{"formula": "Cu3Si (tricopper silicide)", "sg": "Pmmn", "case": "(001) surface", "xc": "learned potential, on a structure that it relaxed and DFT didn't", "E_ads(C) (MLIP relaxation and energy) [eV]": 3.26, "ΔE_ads of CO (ML potential for both geometry optimisation and energy) [eV]": -0.58, "difference in adsorption energies (C minus CO) from geometry optimisation with a machine-learned force field [eV]": 3.84}